DFT results

| formula | space group | functional | calculated minimum direct band gap [eV] |
|---|---|---|---|
| Sr4N2ClI | R-3m | DFT (PBEsol) | 1.823 |